Task: estimate the GGA-PBEsol result for a neutral oxygen interstitial (O_i) in CdO (cadmium oxide) (P42/mnm) (O-rich limit, 32-atom supercell).
Answer: formation energy 0.96 eV

Task: estimate the GGA-PBEsol result for a (100)-oriented surface of Ag3 Pd1 (I4/mmm) (8.2 Å thick film).
Answer: electronic density of states near the Fermi level (within about 0.2 eV) 0.294 states/eV per atom

Task: estimate the GGA-PBE result for cadmium at the aluminum position (Cd_Al) in ordered Ga0.5Al0.5P (P-4m2) (1 out of 8).
Answer: cell length a 3.911 Å, unit cell dimension c 5.531 Å, average bond length at the dopant site (4 nearest neighbors) 2.525 Å and relative change in mean atomic volume 1.270 %

Q: What does PET-OMat-S (machine-learned potential) give for the (11-20) surface of ZnSiCS (R3m) (4.9 Å film)?
A: The surface energy per unit area is 0.99 J/m².

Q: What does revTPSS give for neutral zinc on the sulfur site (Zn_S) in ordered ZnS0.5Se0.5 (P-4m2) (32 atoms per supercell, pure elements as reference) (remark: doubtful: it includes the strain energy of another functional's geometry)?
A: The formation energy is 4.75 eV.

Q: What does GGA-PBEsol give for a (010)-oriented surface of ordered MoGe0.5Si1.5 (Amm2) (4.6 Å thick film)?
A: The calculated band gap is 0.00 eV.

Q: What does PET-MAD-S 1.6 (machine-learned potential) give for Nb1 Si4 W1 (P-1)?
A: The bulk modulus is 175 GPa.

Task: estimate the rev-vdW-DF2 result for a freestanding sheet of Hf1 S5 Se1 Sn2 (Cm) (1-layer).
Answer: calculated band gap 0.56 eV